Compound; Space group; System; Functional; Remark; Result; expt.
GeTiO3; Pm-3m, No. 221; -; r2SCAN meta-GGA; doubtful; hole eff. mass (directional harmonic avg.) 1.444 m_e; -
In2Ga5AlN8; Cm; +4.5% biaxial strain in the (100) plane, other dimensions held; DFT (PBEsol); -; "hole eff. mass (directional harmonic avg.) 0.301 m_e; E_strain 57.34 meV atom⁻¹; mean in-plane stress (negative in compression) 15.30 GPa"; -
Pb2ZrSnO6; P4mm, No. 99; -; r2SCAN meta-GGA; -; hole eff. mass (directional harmonic avg.) 0.674 m_e; -
RuFe3C4; R3, No. 146; -; DFT-LDA; doubtful: the gap is so narrow that the bands may be inverted; hole eff. mass (directional harmonic avg.) 1.514 m_e; -
Mg2Cd3SeTe4; Cm; on the lattice of Mg2Zn3SeTe4; DFT (PBE); -; hole eff. mass (directional harmonic avg.) 0.288 m_e; -
HfSn3O8; Pmmm, No. 47; at 4.5 GPa; DFT (PBE); doubtful; hole eff. mass (directional harmonic avg.) 1.777 m_e; -
Cs2PbSnI6; P4/mmm; -; DFT (PBE); -; hole eff. mass (directional harmonic avg.) 0.097 m_e; -
Ruddlesden-Popper Sr2ZrO4; I4/mmm; -1.6% uniaxial strain along [001]; DFT-LDA; doubtful; hole eff. mass (directional harmonic avg.) 1.458 m_e; -
β-GaSe; P63/mmc, No. 194; -; SCAN; -; hole eff. mass (directional harmonic avg.) 0.263 m_e; hole mass 0.2 m_e (hexagonal, along c)
Ba2TiSnO6; Amm2, No. 38; +2% uniaxial strain along [001], other dimensions held; r2SCAN meta-GGA; doubtful; hole eff. mass (directional harmonic avg.) 1.195 m_e; -
Si8CGe7; C2, No. 5; +1.5% biaxial strain in the (001) plane, other dimensions held; AM05; -; hole eff. mass (directional harmonic avg.) 0.184 m_e; -
ordered Zr0.75Hf0.25O2; P4/mmm, No. 123; at 6 GPa; r2SCAN meta-GGA; -; hole eff. mass (directional harmonic avg.) 0.716 m_e; -
WMo3S4Se4; Pm, No. 6; -1% biaxial strain in the (001) plane; GFN1-xTB (tight binding); doubtful: it relaxed to a cell whose proportions differ from the given one's by over 8%; "hole eff. mass (directional harmonic avg.) 0.984 m_e; E_strain 2.129 meV atom⁻¹; mean in-plane stress (negative in compression) -1.850 GPa"; -
PbTi2SnO6; P4/mmm, No. 123; at 6 GPa; DFT (PBEsol); -; hole eff. mass (directional harmonic avg.) 0.373 m_e; -
Si2As3PO14; P1; -; DFT (PBE); -; hole eff. mass (directional harmonic avg.) 2.382 m_e; -
β-BiI; -; -; rev-vdW-DF2; -; hole eff. mass (directional harmonic avg.) 0.512 m_e; -